| Formula | Space group | Case | Theory | Relative coherence contribution to the lattice thermal conductivity at room temperature (BTE, r2SCAN, one element's mass changed) [%] | r2SCAN BTE 4ph share of heat-carrying phonon scattering at room temperature with mass substitution on one element [%] | κ-weighted median phonon MFP at room temperature with mass substitution on one element (Boltzmann transport, r2SCAN meta-GGA) [nm] | κL along a at room temperature (BTE, r2SCAN, one element's mass modified) [W/m·K] | b-direction κph at room temperature from the Peierls–Boltzmann equation at the r²SCAN level, with one element assigned a different atomic mass [W/m·K] | κph ∥ c (300 K, phonon BTE, DFT-r2SCAN, modified mass for one element) [W/m·K] |
|---|---|---|---|---|---|---|---|---|---|
| MgHgTe2 | R3m, no. 160 | temperature: 300, mass of: Mg, mass: 200.6 | Boltzmann equation in r2SCAN, with Mg's mass set to 200.6 | 4.00 | 42.0 | 43.5 | 1.77 | 1.77 | 1.62 |
| MgAuF5 | P-1, no. 2 | temperature: 300, mass of: Au, mass: 24.3 | Boltzmann equation in r2SCAN, with Au's mass set to 24.3 | 8.07 | 14.3 | 7.7 | 5.78 | 4.55 | 4.24 |
| beta-K2SO4-type barium orthosilicate | - | temperature: 300, mass of: Ba, mass: 87.6 | Boltzmann equation in r2SCAN, with Ba's mass set to 87.6 | 31.18 | 22.5 | 6.2 | 1.46 | 1.33 | 1.16 |
| BaHfSi3O9 | P-6c2, no. 188 | temperature: 300, mass of: Ba, mass: 40.0 | Boltzmann equation in r2SCAN, with Ba's mass set to 40 | 9.75 | 10.0 | 40.8 | 3.05 | 3.05 | 4.89 |
| chalcopyrite CuGaSe2 | I-42d | temperature: 300, mass of: Se, mass: 127.6 | Boltzmann equation in r2SCAN, with Se's mass set to 127.6 | 1.37 | 17.7 | 133.8 | 9.01 | 9.01 | 9.48 |
| Ag2BeSnTe4 | I-4, no. 82 | temperature: 300, mass of: Te, mass: 32.1 | Boltzmann equation in r2SCAN, with Te's mass set to 32.1 | 4.13 | 22.4 | 97.6 | 1.85 | 1.85 | 1.66 |
| Cd3BeTe4 | I-42m, no. 121 | temperature: 300, mass of: Cd, mass: 300.0 | Boltzmann equation in r2SCAN, with Cd's mass set to 300 | 1.73 | 16.3 | 191.8 | 2.84 | 2.84 | 2.49 |
| LuSnSbO6 | P312, no. 149 | temperature: 300, grain: 20, mass of: Sn, mass: 69.7 | Boltzmann equation in r2SCAN, with Sn's mass set to 69.7 | 1.29 | 3.5 | 77.0 | 14.56 | 14.56 | 12.18 |
| HgCd3Te4 | P-43m, no. 215 | temperature: 300, mass of: Hg, mass: 112.4 | Boltzmann equation in r2SCAN+rVV10, with Hg's mass set to 112.4 | 7.00 | 39.0 | 32.0 | 1.77 | 1.77 | 1.77 |
| cadmium cobaltite spinel | - | temperature: 300, mass of: Cd, mass: 65.4 | Boltzmann equation in r2SCAN, with Cd's mass set to 65.4 | 3.38 | 2.9 | 73.0 | 25.57 | 25.57 | 25.57 |
| Föppl-structure lithium peroxide | - | temperature: 300, mass of: Li, mass: 1.0 | Boltzmann equation in r2SCAN, with Li's mass set to 1 | 1.06 | 21.0 | 22.1 | 30.73 | 30.73 | 20.78 |
| GaAl4Sb5 | I-4, no. 82 | temperature: 300, mass of: Ga, mass: 27.0 | Boltzmann equation in r2SCAN+rVV10, with Ga's mass set to 27 | 0.37 | 19.8 | 335.5 | 48.57 | 48.57 | 46.40 |